With DFT-PBEsol, we obtain for K5AgSe3 [P-62m] (-1.5% biaxial strain in the (0001) plane) a lattice strain perpendicular to the (0001) planes of 0.034 %. Calculations on SnSi3CGe3 [Cm, No. 8] (-1.5% biaxial strain in the (001) plane) with DFT-PBE (remark: doubtful: the gap is so narrow that the bands may be inverted) yield an effective mass of electrons of 0.30 m0. With DFT-PBEsol, we obtain for SrPbHf2O6 [Amm2] a cell parameter a of 4.134 angstrom, a length of lattice vector b of 8.174 angstrom, a c-axis lattice parameter of 8.157 angstrom, a crystal density of 9.011 g/cm^3 and an average nearest-neighbour interatomic distance of 2.152 angstrom. Calculations on FePtPdNi [Pmmm, No. 47] (-2% uniaxial strain along [001]) with DFT-PBEsol yield a theoretical bandgap energy of 0.00 eV. Calculations on ZrWZn6 [P4/mmm, No. 123] with PET-OMat-S (machine-learned potential) yield a V/N of 15.5 A^3/atom. In the lab, PdFe (P4/mmm) shows an ordered moment of 2.9 μB (for Fe, neutron diffraction). With PBE+SOC, we obtain for PdFe [Pm-3m, No. 221] (remark: not the ground state) a N(E) within ~0.2 eV of EF of 1.468 states/eV per atom and a largest local magnetic moment (spin contribution) of 3.090 μ_B. With DFT-PBEsol, we obtain for MnTe [P63/mmc] (+6.75% shear strain between [11-20] and [0001]) a net spin moment of 0.00 μB/atom. With DFT-r2SCAN, we obtain for HgBe3S2Se2 [Pmm2] (-2% biaxial strain in the (010) plane) a cell parameter a of 3.578 angstrom, a length of lattice vector b of 3.737 angstrom, a c-axis lattice parameter of 10.70 angstrom, a crystal density of 5.222 g/cm^3, an average nearest-neighbour interatomic distance of 2.198 angstrom and a shortest Be–neighbor distance in the first coordination shell of 2.103 angstrom. With DFT-PBEsol, we obtain for Mg2SnSiO6 [R3] (+3% uniaxial strain along [0001]) a strain energy per atom of 6.308 meV per atom and a uniaxial stress (+ tensile, − compressive) of 6.976 GPa. Calculations on a nanosheet of VHf2S6 with DFT-PBEsol yield a WF of 5.96 eV. With DFT (LDA), we obtain for K2TaVO6 [P4/mmm, No. 123] (remark: doubtful: it includes the strain energy of another functional's geometry) a formation energy of -2.74 eV per atom. Calculations on Ti3V3GeSi2 [P-6, No. 174] with SevenNet-0 (machine-learned potential) yield a Hill-averaged shear modulus GH of 51.69 GPa, an E_VRH of 140.1 GPa, an elastic stiffness coefficient c11 of 246.1 GPa, an elastic stiffness coefficient c12 of 140.5 GPa, an elastic stiffness coefficient c13 of 132.7 GPa and an elastic stiffness coefficient c33 of 174.8 GPa. Calculations on Co5Pd2SiGe3 [P-6m2] (at 6 GPa) with DFT-r2SCAN (remark: doubtful) yield a V/N of 13.1 A^3/atom. With PBE+D3(BJ), we obtain for PTaC2 [R3m] a crystal density of 8.501 g/cm^3, an average nearest-neighbour interatomic distance of 1.856 angstrom, a cell parameter a of 3.034 angstrom, a c-axis lattice parameter of 17.34 angstrom and an average P-site bond length (3 nearest neighbors) of 1.822 angstrom. Calculations on Sn3PtS8 [R-3m, No. 166] with DFT-PBEsol yield a lowest Γ-point phonon frequency excluding acoustic modes (imaginary reported as negative) of 65.55 1/cm. Calculations on Mn6In2CN [P4/mmm] with DFT-PBE (remark: doubtful: it includes the strain energy of another functional's geometry) yield a formation energy of -0.05 eV per atom.